We ran DD-r2SCANH on NaAgZnSnS4 [I-4] (+2% biaxial strain in the (100) plane) and found that its calculated band gap is 2.36 eV.

When monoclinic RuLa2LiO6 [C2/m] (biaxial ε∥ = -3.6%, (001) plane) is calculated with HSE06, the calculated band gap is 2.13 eV.

When tetragonal MnNb2Zr [P4/mmm] (+4.5% strain applied along the [110] axis) is calculated with WC, the density of states within about 0.2 eV of the Fermi level is 0.964 states/eV per atom and the mean Fermi velocity is 3.525 10⁵ m/s.

We ran BEEF-vdW on tetragonal ZrHf2Ge2 [P4/mbm] and found that its formation energy is -0.69 eV/atom.

We ran MACE-MPA-0 (machine-learned potential) on triclinic Ga3AlAu4O8 [P1] (remark: doubtful: it relaxed to a cell whose proportions differ from the given one's by over 8%) and found that its formation energy is -1.24 eV/atom.

When tetragonal GaPd4Pt4 [I4/mmm] is calculated with WC, the density of states within about 0.2 eV of the Fermi level is 1.027 states/eV per atom.

We ran HSE06+D3 on orthorhombic CI2Se4 [Pna2_1] (under an applied pressure of 2 GPa) and found that its volume is 27.2 Å³/atom.

We ran HSEsol on orthorhombic Ti5Ru6W [Cmmm] (in the WRu6Al5 lattice) and found that its density of states within about 0.4 eV of the Fermi level is 0.312 states/eV per atom.